compound; functional; static dielectric constant; expt.
corundum (Al2O3); r²SCAN+rVV10; 9.8; static permittivity 9.4 (hexagonal)
alpha-SnSe; DFT (LDA); 59.7; static permittivity 45 (orthorhombic, distorted NaCl)